crystal, space group, theory, Debye characteristic temperature from elastic data [K]
Pb₂Zr₃O₈, C2/m, MACE-MPA-0 (machine-learned potential), 274.3
In₂AlNP₂, Imm2, DFT-PBEsol, 356.0
FeCoNi₆, Fm3̄m, DFT-PBEsol, 531.9
Mg₄Sc₅Ni, P4/mmm, DFT-PBEsol, 358.9
Sc5PAs4, Immm, PET-OMat-S (machine-learned potential), 410.9
HfZrIr2Sb2, P-42m, DFT-r2SCAN, 292.5
LaTaN₂O, Pmc2₁, DFT-PBEsol, 463.1
Cs₄RbCuSb₂, R3̄m, DFT-PBEsol, 92.75
Rb2TeBr2Cl2I2, C2/m, DFT (LDA), 151.7
yttrium orthoscandate, Pmn2₁, DFT-PBEsol, 516.3
MnBeSe₂, P4̄m2, DFT-PBEsol, 279.0
CaMgAuIn, Cmc2₁, DFT-PBEsol, 218.2
MgZr₃, Fmmm, DFT-r2SCAN, 329.3
Na₂Li₂ZrS₂O₂, C2/m, MACE-MPA-0+D3(BJ) (machine-learned potential), 437.0
MgZn₄Se₅, I4̄, DFT-PBEsol, 263.4
FrYO₂, P6₃/mmc, DFT-PBEsol, 293.9
V4O2HF7, P1, DFT-r2SCAN, 497.3
CsRbV₂N₄, F4̄3m, DFT-PBEsol, 388.7
CaSiN2, I-42d, DFT-PBEsol, 698.2
BaPbTiSnO₆, Pmmm, SevenNet-l3i5+D3(BJ) (machine-learned potential), 474.7
SrPbCu₄O₆, C2/m, MACE-MPA-0 (machine-learned potential), 315.3
Ba2Cu3O5, Immm, DFT-PBEsol, 367.5
SnPt₂STe₄Se, Cm, DFT-PBEsol, 194.9
LaRh2Zn5, Immm, DFT-PBEsol, 228.4